Task: estimate the r2SCAN result for an O atom (bonded to 1 In, 1 Ga and 1 Zn at 1.89 to 2.10 Å) in amorphous InGaZnO4 of low density (5.53 g/cm³) (defect-free, quenched sample 2) (remark: such values missed their lab check; a learned potential made the glass; the sign means little, as η is near 1).
Answer: oxygen-17 quadrupolar coupling C_Q 3.77 MHz and quadrupolar asymmetry parameter η_Q 0.92

Task: estimate the LAK on r²SCAN geometries result for an O atom (bonded to 3 Ga; 3.52 Å from the defect) at an O vacancy (charge +2; the missing O was bonded to 2 Ga; nearest metals Ga at 2.4 Å, Ga at 2.7 Å, Ga at 3.0 Å, Ga at 3.3 Å and Ga at 3.5 Å) in amorphous Ga2O3 (remark: such values missed their lab check; a learned potential made the glass).
Answer: oxygen-17 quadrupolar coupling C_Q 5.33 MHz

Task: estimate the HSE06 on r²SCAN geometries result for an O atom (bonded to 3 In at 2.03 to 2.14 Å) in amorphous ternary oxide containing indium and gallium in a mole ratio of 1 to 1 (quenched, defect-free, sample ID 3) (remark: such values missed their lab check; a learned potential made the glass).
Answer: oxygen-17 quadrupolar coupling C_Q 4.61 MHz

Q: What does LAK on r²SCAN geometries give for an O atom (bonded to 2 In and 1 Ga at 1.80 to 2.16 Å) in amorphous In-Ga-Zn oxide (In:Ga:Zn = 10:1:1) (defect-free, quenched sample 4) (remark: such values missed their lab check; a learned potential made the glass)?
A: The oxygen-17 quadrupolar coupling C_Q is 4.31 MHz.

Task: estimate the LAK on r²SCAN geometries result for an O atom (bonded to 2 In and 1 Ga; 3.28 Å from the defect) at an O vacancy (charge +2; the missing O was bonded to 1 In and 2 Ga; nearest metals Ga at 2.1 Å, In at 2.3 Å, Ga at 2.8 Å, In at 3.4 Å and Ga at 3.4 Å) in amorphous In-Ga oxide (In:Ga = 3:1) (remark: such values missed their lab check; a learned potential made the glass; includes a lasting rearrangement of the glass).
Answer: oxygen-17 quadrupolar coupling C_Q 5.39 MHz

Task: estimate the r2SCAN result for an O atom (bonded to 2 In and 2 Zn; 2.97 Å from the defect) at interstitial H (charge -1; as H on metal; nearest metals Zn at 1.7 Å, Ga at 1.7 Å, Zn at 2.9 Å, Zn at 3.0 Å and In at 3.3 Å) in a-InGaZnO (In:Ga:Zn = 1:1:2) (remark: such values missed their lab check; a learned potential made the glass; usually not the lowest form at this charge; includes a lasting rearrangement of the glass).
Answer: oxygen-17 quadrupolar coupling C_Q -1.58 MHz and quadrupolar asymmetry parameter η_Q 0.14

Task: estimate the r2SCAN result for an O atom (bonded to 1 Ga and 3 Zn; 1.67 Å from the defect) at an O vacancy holding two H (charge +2; as one H on metal and a hydroxyl; the missing O was bonded to 1 Ga and 3 Zn; nearest metals Ga at 1.7 Å, Zn at 2.0 Å, Zn at 2.1 Å, Zn at 2.4 Å and Ga at 3.3 Å) in a-InGaZnO (In:Ga:Zn = 1:3:6) (remark: such values missed their lab check; a learned potential made the glass; includes a lasting rearrangement of the glass).
Answer: oxygen-17 quadrupolar coupling C_Q -2.25 MHz and quadrupolar asymmetry parameter η_Q 0.35

Q: What does r2SCAN give for an O atom (bonded to 3 In and 1 Ga; 3.77 Å from the defect) at interstitial H (charge +1; as a hydroxyl; nearest metals Ga at 2.5 Å, In at 2.6 Å, In at 2.6 Å, Zn at 2.8 Å and In at 2.9 Å) in a-InGaZnO (In:Ga:Zn = 2:1:1) (remark: such values missed their lab check; a learned potential made the glass)?
A: The oxygen-17 quadrupolar coupling C_Q is 2.62 MHz and the quadrupolar asymmetry parameter η_Q is 0.40.

Task: estimate the r2SCAN result for an O atom (bonded to 1 Ga and 2 Zn; to 1 Ga and 3 Zn without the defect; 3.29 Å from the defect) at interstitial H (charge -1; as H on metal; nearest metals In at 1.8 Å, Ga at 2.4 Å, Zn at 2.6 Å, Zn at 2.7 Å and Ga at 3.3 Å) in a-InGaZnO (In:Ga:Zn = 1:1:4) (remark: such values missed their lab check; a learned potential made the glass; usually not the lowest form at this charge).
Answer: oxygen-17 quadrupolar coupling C_Q 2.88 MHz and quadrupolar asymmetry parameter η_Q 0.20

Q: What does r²SCAN with semicore states give for an O atom (bonded to 3 Ga at 1.86 to 1.95 Å) in amorphous In-Ga oxide (In:Ga = 1:5) (defect-free, quenched sample 1) (remark: such values missed their lab check; a learned potential made the glass)?
A: The oxygen-17 quadrupolar coupling C_Q is 6.17 MHz.

Task: estimate the r2SCAN result for an O atom (bonded to 1 In and 3 Zn at 1.92 to 2.20 Å) (the lower in coupling of 2 such) in amorphous ternary oxide containing indium and zinc in a mole ratio of 1 to 3 (quenched, defect-free, sample ID 3) (remark: such values missed their lab check; a learned potential made the glass).
Answer: oxygen-17 quadrupolar coupling C_Q 2.04 MHz and quadrupolar asymmetry parameter η_Q 0.78

Task: estimate the HSE06 on r²SCAN geometries result for an O atom (bonded to 1 In and 3 Zn; 3.97 Å from the defect) at interstitial H (charge -1; as H on metal; nearest metals Zn at 1.5 Å, Zn at 1.9 Å, Zn at 2.3 Å, In at 2.7 Å and Zn at 3.3 Å) in amorphous In-Ga-Zn oxide (In:Ga:Zn = 2:1:2) (remark: such values missed their lab check; a learned potential made the glass; usually not the lowest form at this charge; includes a lasting rearrangement of the glass).
Answer: oxygen-17 quadrupolar coupling C_Q 2.51 MHz